Simulation summary

With HSE06 on r2SCAN geometries, we obtain for a Zn atom (bonded to 5 O; 3.74 Å from the defect) at interstitial H (charge -1; as H on metal; nearest metals In at 1.9 Å, In at 1.9 Å, Ga at 2.7 Å, Zn at 3.0 Å and Zn at 3.0 Å) in amorphous indium gallium zinc oxide with an atomic ratio of In:Ga:Zn = 3:1:1 (remark: such values missed their lab check; a learned potential made the glass; usually not the lowest form at this charge; includes a lasting rearrangement of the glass) a ⁶⁷Zn C_Q of -21.6 MHz. Calculations on polar orthorhombic (Pca21) ZrO2 with Lu on 6.25% of the cation sites and Nb on 6.25% of the cation sites (stress-free, one quasi-random Zr28Lu2Nb2O64 cell, uniform polarization reversal with the polar and spacer layers swapping roles) with GGA-PBEsol (remark: not checked against measurements; another path to the same state is lower) yield an energy barrier for polarization reversal of 97.7 meV per formula unit.